Computed values

Crystal	Symmetry	System	Method	avg. NN distance rNN [Å]	Shortest O–X distance (X in the first shell) [Å]	Distance from O to its farthest first-shell neighbor [Å]
InAlO3	R32	-4.5% biaxial strain in (0001), no Poisson relaxation	GGA-PBEsol	1.913	1.860	2.010